DFT results

BN [F-43m], interstitial W, neutral, 1e20 defects/cm³ by HSE06 (partly with r²SCAN force constants) + T-matrix and Boltzmann transport (remark: the same calculation in r2SCAN missed its lab check; from a small supercell, whose images affect the defect strongly) => κph at 300 K for a 20 nm phonon-boundary scattering length 42.9 W/mK, κph at 300 K for a 100 nm phonon-boundary scattering length 76.0 W/mK, κph at 300 K for a 1000 nm phonon-boundary scattering length 101 W/mK
carbon [Fd-3m], calcium substitutional, charge +2, 2 unpaired electrons, no free-carrier scattering by r²SCAN + T-matrix and Boltzmann transport (remark: this method missed its lab check on dopants that give free carriers; leaves out scattering by the defect's spin or reorientation; may not be converged in the phonon mesh; rough, as its spin state depends on the k-points) => κL at 300 K with 1 × 10¹⁷ defects/cm³ 2310 W/mK, κph (T = 300 K, n_def = 1 × 10¹⁸ cm⁻³) 2140 W/mK, phonon thermal conductivity at 300 K and a defect density of 1 × 10¹⁹ cm⁻³ 1440 W/mK, lattice thermal conductivity at 300 K for a defect concentration of 1 × 10²⁰ cm⁻³ 466 W/mK
wurtzite ZnO [P63mc], N on O's site, charge +1, 2 unpaired electrons, no free-carrier scattering, 1e20 defects/cm³, averaged over directions by PBEsol (partly with r²SCAN force constants) + T-matrix and Boltzmann transport (remark: the same calculation in r2SCAN missed its lab check on dopants that give free carriers; the defect's scattering is probably a little low; leaves out scattering by the defect's spin or reorientation; from a small supercell, whose images affect the defect strongly; sensitive to a small gap between the defect's levels) => κph at 300 K for a 20 nm phonon-boundary scattering length 9.04 W/mK, κph at 300 K for a 100 nm phonon-boundary scattering length 16.4 W/mK, κph at 300 K for a 1000 nm phonon-boundary scattering length 25.5 W/mK
alpha-Ga2O3 [R-3c], Mg on Ga's site, charge +1, no free-carrier scattering, 1e20 defects/cm³ by PBEsol (partly with r²SCAN force constants) + T-matrix and Boltzmann transport (remark: the same calculation in r2SCAN missed its lab check on dopants that give free carriers; the defect's scattering is probably a little low) => in-plane (⊥ c) lattice thermal conductivity at 300 K 12.9 W/mK, κph(300 K) along c 13.5 W/mK
aluminum nitride, titanium at the aluminum position, charge -1, 2 unpaired electrons, no free-carrier scattering, averaged over directions by r²SCAN + T-matrix and Boltzmann transport (remark: this method missed its lab check on dopants that give free carriers; the defect's scattering is probably a little low; leaves out scattering by the defect's spin or reorientation) => κL at 300 K with 1 × 10¹⁷ defects/cm³ 343 W/mK, κph (T = 300 K, n_def = 1 × 10¹⁸ cm⁻³) 335 W/mK, phonon thermal conductivity at 300 K and a defect density of 1 × 10¹⁹ cm⁻³ 283 W/mK, lattice thermal conductivity at 300 K for a defect concentration of 1 × 10²⁰ cm⁻³ 156 W/mK, κ_lat(300 K) at a defect concentration of 1×10²¹ cm⁻³ 57.8 W/mK
indium gallium zinc oxide [R3m], vanadium at the indium position, ordered model, charge +1, 1 unpaired electron, no free-carrier scattering, averaged over directions by r²SCAN + T-matrix and Boltzmann transport (remark: this method missed its lab check on dopants that give free carriers; the defect's scattering is probably a little low; leaves out scattering by the defect's spin or reorientation; the change in the bonds probably reaches beyond the atoms calculated; the real, disordered material conducts heat much less well) => κL at 300 K with 1 × 10¹⁷ defects/cm³ 24.0 W/mK, κph (T = 300 K, n_def = 1 × 10¹⁸ cm⁻³) 23.9 W/mK, phonon thermal conductivity at 300 K and a defect density of 1 × 10¹⁹ cm⁻³ 23.4 W/mK, lattice thermal conductivity at 300 K for a defect concentration of 1 × 10²⁰ cm⁻³ 20.1 W/mK, κ_lat(300 K) at a defect concentration of 1×10²¹ cm⁻³ 12.4 W/mK